Q: What does r2SCAN-D4//PBE0-D3(BJ) give for the gas-phase reaction ZrI4 → ZrI3 + I (remark: not checked against measurements)?
A: The reaction enthalpy at 298 K is 328.4 kJ/mol.

Q: What does rev-vdW-DF2//r2SCAN+rVV10 give for the reaction RuCp2 → Ru(C5H5)* + C5H5* (RuCp2 = bis(cyclopentadienyl)ruthenium) on clean Pt(111) (in-plane cell area 1.07 nm²) (remark: not checked against measurements; its electronic state is in doubt)?
A: The reaction energy (from the separated reactants to the adsorbed products, with the surface annealed) is -2.23 eV.

Q: What does r2SCAN-D4//PBE0-D3(BJ) give for the gas-phase reaction V(OtBu)4 → V(OH)(OtBu)3 + Me2C=CH2 (remark: not checked against measurements)?
A: The reaction enthalpy at 298 K is 81.9 kJ/mol.

Task: estimate the rev-vdW-DF2 result for SiH₂OCH(CH₂N(CH₃)₂)(CH₃) on the Ni-terminated δ-Ni₂Si(100) surface (b < a < c).
Answer: O-Si bond length within the adsorbate 1.67 Å and longest Si-H bond length within the adsorbate 1.72 Å

Q: What does LDA on r2SCAN+rVV10 geometries give for an unsupported 6-cation-layer slab model of the brookite TiO₂ (100) surface (top and bottom surfaces each with 1 × (3 O removed, 2 N put in their place) per 28 Å² in-plane cell, indices in the 9.2 × 5.4 × 5.1 Å basis) (remark: not checked against measurements; these methods wrongly put other TiO2 phases below rutile)?
A: The energy relative to the bulk rutile (P42/mnm) phase and free NH3 and H2O at 0 K is 1094.9 meV per cation and the energy of the crystal that it was cut from relative to the bulk rutile (P42/mnm) phase is -31.7 meV per cation.

Q: What does optB88-vdW//rev-vdW-DF2 give for the reaction AlH(N(CH3)2)2* → AlH(N(CH3)2)* + N(CH3)2* on Al-terminated Al3Ta(110) (remark: the same calculation in rev-vdW-DF2 missed its lab check)?
A: The activation barrier from the adsorbed reactant is 1.04 eV and the energy of the transition state relative to the gas-phase reactant is -1.97 eV.

Q: What does LC-ωPBE-D3(BJ)/SMD//B3LYP-D4 with no outer waters give for the aqueous equilibrium [Ru(C2O4)(H2O)4]⁺ + C2O4²⁻ ⇌ [Ru(C2O4)2(H2O)2]⁻ + 2 H2O (ligand, in any protonation state: oxalate) (remark: the same calculation in ωB97M-V/SMD missed its lab check; the method's mean absolute error on like measurements is 8.8 log units)?
A: The log10 of the binding constant at 25 °C is 20.1.

Q: What does scalar-relativistic Hartree-Fock give for an isolated pair of neutral Li and Pd atoms (lowest electronic state found, classical scattering by the repulsive part of the potential, by centre-of-mass energy) (remark: not checked against measurements)?
A: The momentum-transfer cross section (at 100 eV) is 1.93 Å², the momentum-transfer cross section (at 300 eV) is 1.02 Å², the momentum-transfer cross section (at 1000 eV) is 0.449 Å² and the momentum-transfer cross section (at 3000 eV) is 0.179 Å².